First-principles data

According to transition-state theory on r2SCAN+rVV10, the reaction MoOCl4 → MoCl4* + O* on bare (0001) face of ruthenium (1.01 nm² cell, gas at 10 Pa) (remark: this method missed its lab check on sticking probabilities; a higher saddle may lie on the way; a lower path may exist; a lower, reacted state exists; with estimated vibrations) has a log10 of the net rate per site in s⁻¹ at 150 °C, for this reaction in the absence of competing ones of 4.2, a log10 of the net rate per site in s⁻¹ at 250 °C, for this reaction in the absence of competing ones of 4.2, a log10 of the net rate per site in s⁻¹ at 350 °C, for this reaction in the absence of competing ones of 4.1 and a log10 of the net rate per site in s⁻¹ at 450 °C, for this reaction in the absence of competing ones of 4.1.

According to r2SCAN+rVV10, an inhibitor layer of aniline (bound by aniline → C6H6N* + H*, opening a bond of the surface) on Si$_{0.5}$Ge$_{0.5}$(100) with Si–Ge dimers each carrying OH on the Si and H on the Ge, the OH alternating sides along the row (1.22 nm² cell, 0.8 molecules per nm²) (remark: this layer may not form) has an absolute energy of the slab's highest occupied level (vs. vacuum) of -4.67 eV and a slab CBM position on the absolute (vacuum) energy scale of -3.09 eV.

At the optB88-vdW//r2SCAN+rVV10 level, the reaction [C7H5O2]* + MoCl5 → Cl* + [C7H5O2]MoCl4 at a full inhibitor layer of benzoic acid (bound by PhCOOH + OH* → C7H5O2* + H2O; 3.4 per nm²), less one molecule per cell, on a-SiO$_{2}$ (4.1 OH/nm²) (1.45 nm² cell) (remark: not checked against measurements; one patch of a glass that a learned potential made; the slab has a lower form) shows a saddle-point energy relative to the isolated reactants of 0.60 eV, an activation barrier relative to the adsorbed state of 2.09 eV, a reaction energy before product desorption, relative to the separated reactants of -0.67 eV and a reaction energy between isolated reactants and isolated products of 0.32 eV.

According to transition-state theory on rev-vdW-DF2//r2SCAN+rVV10, the reaction O-[C3H9Si]* + Hf(NMe2)4 → O-Hf(NMe2)3* + [C3H9Si]NMe2 (Hf(NMe2)4 = tetrakis(dimethylamido)hafnium) at a full inhibitor layer of (dimethylamino)trimethylsilane (bound by SiMe3(NMe2) → SiC3H9* + C2H6N*; 0.8 per nm²) on HfO$_{2}$ (amorphous, bare surface) (1.19 nm² cell, gas at 10 Pa) (remark: not checked against measurements; one patch of a glass that a learned potential made; with estimated vibrations) has an activation energy of the reaction from the adsorbed state, from the local Arrhenius slope at 250 °C of 1.22 eV, a lg(k/s⁻¹) for the reaction starting from the adsorbed state, 250 °C of 1.3, a log10(k$_{rev}$/s⁻¹) at 250 °C of -0.8 and a log10 of the reaction probability per surface collision at 250 °C of -11.4.

According to transition-state theory on rev-vdW-DF2//r2SCAN+rVV10, the reaction MoO2Cl2 → MoO2Cl* + Cl* at a full inhibitor layer of aniline (bound by aniline → C6H6N* + ½ H2; 3.9 per nm²), less one molecule per cell, on Mo(110), with half a layer of O in threefold hollows (2×1) (1.82 nm² cell, gas at 10 Pa) (remark: not checked against measurements; a higher saddle may lie on the way; the inhibitors move aside, over an unknown barrier; with estimated vibrations) has a lg(k/s⁻¹) for the reaction starting from the adsorbed state, 400 °C of 2.0.

At the optB88-vdW//r2SCAN+rVV10 level, the reaction [C4H9S]* + AlHMe2 → Me* + [C4H9S]AlHMe (AlHMe2 = hydridodimethylaluminium) at a full inhibitor layer of butanethiol (bound by BuSH → C4H9S* + ½ H2; 5.6 per nm²) on bare TiN(100) (1.78 nm² cell) (remark: not checked against measurements; other bonds change too; the reference layer relaxed to a lower form; the top may be a constrained point on the way into the layer) shows a saddle-point energy relative to the isolated reactants of 0.81 eV.

At the ωB97M-V//r2SCAN+rVV10 level, bis(ethylbenzene)molybdenum adsorbed on a-Si$_{2}$N$_{2}$O with NH$_{2}$, OH and NH surface densities of 1.7, 3.4 and 3.4 nm⁻² (1.18 nm² cell) (remark: not checked against measurements; one patch of a glass that a learned potential made; the slab has a lower form) shows a molecular ΔE$_{ads}$ (negative for binding) of -1.10 eV.

At the HSE06-D3(BJ)//r2SCAN+rVV10 level, the reaction Mo(CO)3(cht·H)* + H2 → MoH(CO)3(cht·H)* + H* (with that H on an atom that held the fragment) on amorphous WO3 with 4.1 OH per nm² (a model of tungsten's native oxide), carrying the product of O-H* + Mo(cht)(CO)3 → O-Mo(CO)3(cht·H)* (1.46 nm² cell) (remark: not checked against measurements; a lower path may exist; an unconfirmed saddle; one patch of a glass that a learned potential made; the precursor's own reaction is doubtful) shows an activation barrier relative to the adsorbed state of 1.08 eV and a saddle-point energy relative to the isolated reactants of 0.96 eV.

At the transition-state theory on optB88-vdW//r2SCAN+rVV10 level, the reaction Ru(tmm)(CO)3 → Ru(tmm)(CO)2* + CO* (Ru(tmm)(CO)3 = tricarbonyl(trimethylenemethane)ruthenium) at a full inhibitor layer of butanal (bound by butanal → C4H7O* + ½ H2; 6.1 per nm²), less one molecule per cell, on bare (0001) face of cobalt (1.47 nm² cell, gas at 10 Pa) (remark: not checked against measurements; from a constrained structure, not a true saddle; the inhibitors move aside, over an unknown barrier; the reference layer relaxed to a lower form; the top may be a constrained point on the way into the layer; with estimated vibrations) shows a lg(k/s⁻¹) for the reaction starting from the adsorbed state, 250 °C of -13.8.

At the transition-state theory on rev-vdW-DF2//r2SCAN+rVV10 level, the reaction Mo(CO)6 → MoC6O6(NH2)* (in which the surface's Si-N bond parts, with what it took from the surface in brackets) on silicon (100)-(2×1) surface in which every dimer carries one NH$_{2}$ group and one hydrogen atom (NH$_{2}$ always on the same side of the row) (1.18 nm² cell, gas at 10 Pa) (remark: this method missed its lab check on sticking probabilities; the product can fall back, so it assumes a further step that takes 1 s; with estimated vibrations) shows a log10 of the net rate per site in s⁻¹ at 150 °C, for this reaction in the absence of competing ones of -14.0, a log10 of the net rate per site in s⁻¹ at 250 °C, for this reaction in the absence of competing ones of -14.3, a log10 of the net rate per site in s⁻¹ at 350 °C, for this reaction in the absence of competing ones of -14.5 and a log10 of the net rate per site in s⁻¹ at 450 °C, for this reaction in the absence of competing ones of -14.7.

At the optB88-vdW//r2SCAN+rVV10 level, the reaction [C2H3O2]* + Hf(NMe2)4 → NMe2* + [C2H3O2]Hf(NMe2)3* (Hf(NMe2)4 = tetrakis(dimethylamido)hafnium) at a full inhibitor layer of acetic acid (bound by AcOH → C2H3O2* + ½ H2; 7.2 per nm²) on bare (111) face of platinum (1.67 nm² cell) (remark: not checked against measurements; a structure isn't fully relaxed; from a constrained structure, not a true saddle) shows a saddle-point energy relative to the isolated reactants of 2.52 eV and an activation barrier relative to the adsorbed state of 3.25 eV.

At the r2SCAN+rVV10 level, MoO2Cl2 adsorbed on a full inhibitor layer of pyridine (bound by pyridine → C5H4N* + H*; 2.0 per nm²), less one molecule per cell, on amorphous MoO$_{3}$ surface bearing 4.1 OH groups per square nanometer, a model of the native oxide on Mo metal (1.46 nm² cell) (remark: a better pose may have been missed; its electronic state is in doubt; one patch of a glass that a learned potential made) shows a d$_{min}$(O_molecule–H_surface) of 1.54 Å, a d$_{min}$(Mo_molecule–O_surface) of 2.00 Å, a height of the precursor Mo atom above the topmost heavy atom of the undisturbed layer of -0.3 Å and a q$_{Bader}$ of the adsorbed molecule of -0.19 e.

According to transition-state theory on r2SCAN+rVV10, the reaction MoCl5 → MoCl4* + Cl* at a full inhibitor layer of butylphosphonic acid (bound by BuPO3H2 → PC4H10O3* + ½ H2; 5.4 per nm²), less one molecule per cell, on bare Cu(111) (1.48 nm² cell, gas at 10 Pa) (remark: not checked against measurements; each molecule is taken to wait as the bound ion; from a constrained structure, not a true saddle; the adsorbed precursor is ionized, so this holds only at about one per cell; the inhibitors move aside, over an unknown barrier; the reference layer relaxed to a lower form; the top may be a constrained point on the way into the layer; with estimated vibrations) has a log10(ν / s⁻¹) of the reaction out of the adsorbed state at 400 °C of 12.7 and a log10(forward TOF / s⁻¹) at 400 °C, without the back reaction of 0.1.

According to transition-state theory on optB88-vdW//r2SCAN+rVV10, the reaction MoO2Br* + H2 → MoHOBr(OH)* on hydroxylated m-ZrO$_{2}$($\bar{1}$11) at a bridging OH density of 4.5 per nm², functionalised by O-H* + MoO$_{2}$Br$_{2}$ → O-MoO$_{2}$Br* + HBr (1.33 nm² cell, gas at 10 Pa) (remark: not checked against measurements; with estimated vibrations) has a lg(k/s⁻¹) for the reaction starting from the adsorbed state, 250 °C of -5.6.

According to transition-state theory on rev-vdW-DF2//r2SCAN+rVV10, the reaction Ru(tmm)(CO)3 → Ru(tmm)(CO)2* + CO* (Ru(tmm)(CO)3 = tricarbonyl(trimethylenemethane)ruthenium) on O-precovered W(110) (θ = 0.5 ML, threefold hollows, 2×1 structure) (1.13 nm² cell, gas at 10 Pa) (remark: this method missed its lab check on sticking probabilities; a bond of the adsorbed molecule is much longer than in the gas; a lower path may exist; a lower, reacted state exists; the product can fall back, so it assumes a further step that takes 1 s; the saddle may be that of another motion) has a log10 of the net rate per site in s⁻¹ at 150 °C, for this reaction in the absence of competing ones of -3.7, a log10 of the net rate per site in s⁻¹ at 250 °C, for this reaction in the absence of competing ones of -5.9, a log10 of the net rate per site in s⁻¹ at 350 °C, for this reaction in the absence of competing ones of -7.5 and a log10 of the net rate per site in s⁻¹ at 450 °C, for this reaction in the absence of competing ones of -8.5.

According to r2SCAN+rVV10, bis(ethylcyclopentadienyl)ruthenium adsorbed on a full inhibitor layer of pyridine (bound by pyridine → pyridine*; 1.9 per nm²) on disordered RuO2 layer on Ru(0001), with 3.8 OH per nm² (a model of ruthenium's native oxide) (1.57 nm² cell) (remark: one patch of a glass that a learned potential made; the reference layer relaxed to a lower form) has a d$_{min}$(H_molecule–Ru_surface) of 2.90 Å, a height of the precursor Ru atom above the topmost heavy atom of the undisturbed layer of -1.2 Å and a q$_{Bader}$ of the adsorbed molecule of 0.02 e.

At the transition-state theory on optB88-vdW//r2SCAN+rVV10 level, the reaction MoOF3* + H2 → MoHOF2* + HF on amorphous Al$_{2}$O$_{3}$ with 7.2 OH per nm², carrying the product of O-H* + MoOF$_{4}$ → O-MoOF$_{3}$* + HF (1.11 nm² cell, gas at 10 Pa) (remark: not checked against measurements; a lower path may exist; one patch of a glass that a learned potential made; the slab has a lower form) shows an activation energy of the reaction from the adsorbed state, from the local Arrhenius slope at 250 °C of 1.37 eV, a lg(k/s⁻¹) for the reaction starting from the adsorbed state, 250 °C of -2.5, a log10(k$_{rev}$/s⁻¹) at 250 °C of 10.9 and a log10 of the reaction probability per surface collision at 250 °C of -15.6.

At the transition-state theory on rev-vdW-DF2//r2SCAN+rVV10 (no better than guessing on published processes) level, the initial uptake of bis(2,4-dimethylpentadienyl)ruthenium with no inhibitor on clean Pt(111) vs. amorphous SiO$_{2}$ with 4.1 OH/nm² (precursor at 10 Pa) (remark: this method missed its lab check on sticking probabilities; first steps on ideal surfaces, not a film's selectivity; one patch of a glass that a learned potential made; the slab has a lower form; this approach missed its lab check on selectivity; uptake on Pt(111) may be too high; uptake on SiO2 is rough) shows a log10 of the Pt(111)/SiO$_{2}$ uptake rate ratio at 150 °C of 9.5, a log10 of the Pt(111)/SiO$_{2}$ uptake rate ratio at 250 °C of 8.4 and a log10 of the Pt(111)/SiO$_{2}$ uptake rate ratio at 350 °C of 7.9.